Simulation summary

KFe(CO)3(CN)3 (R-3); r2SCAN+rVV10; principal component of the electric field gradient at the potassium site -1.31 ×10²¹ V/m²; EFG asymmetry parameter η at the K site 0.00; magnitude of e²qQ/h at the K site 1.91 MHz; highest ν_NQR(K) 0.954 MHz; principal component of the electric field gradient at the iron site -0.79 ×10²¹ V/m²; EFG asymmetry parameter η at the Fe site 0.00